{"formula": "monoclinic ordered Sn0.125Ge0.875", "sg": "C2/m", "case": "neutral Ge self-interstitial, 32-atom supercell", "xc": "HISS", "density of states within about 0.4 eV of the Fermi level [states/eV per atom]": 0.064}